With HSE06, we obtain for Co2LuB2 (No. 70) (remark: doubtful: it includes the strain energy of another functional's geometry) a formation enthalpy of -0.30 eV atom⁻¹.